Computed values

With PBEsol on rescaled r2SCAN geometries, we obtain for a freestanding 0.48-nm-diameter nanowire oriented along the [100] direction of trimolybdenum silicide [Pm-3n] (6-atom Mo₄Si₂ repeat unit) a density of states at the Fermi level (broadened, with the Fermi level inside its gap) of 0.0186 states/(eV atom).
Calculations on layered hexagonal (held flat) GaN with Y on 8.33% of the cation sites (clamped to the wurtzite phase's (0001) plane at -3% biaxial strain, one quasi-random Ga44Y4N48 cell) with r²SCAN (remark: not checked against measurements) yield an energy relative to the wurtzite film of 577.4 meV per formula unit.